First-principles data

amorphous Al2O3 with 7.2 OH per nm², surface Al atom (bonded to 4 O, and to F of the adsorbate; 2.4 Å below the adsorbate-free surface's top heavy atom) beside intact adsorbed MoF6, coverage 0.90 per nm²; PBEsol ΔSCF on r²SCAN+rVV10 geometries (remark: its lab check passed, but had no case like this; one small patch, and a learned potential made the glass; the surface is metastable, as it has a lower form; includes a rearrangement of the slab; at best metastable, as a reacted form is lower; a bond of the surface opens); ΔE_B(Al 2p3/2) relative to the substrate line: 0.95 eV